Formula	Symmetry	System	Method	a-axis lattice constant [Å]	Lattice parameter b [Å]	Lattice parameter c [Å]	Density [g/cm^3]	Mean NN distance [Å]	min. Sn–1NN distance [Å]
Si$_3$GeSn$_2$	Imm2, no. 44	(001)-plane biaxial strain: +2%	r²SCAN	4.182	4.211	17.41	4.272	2.503	2.591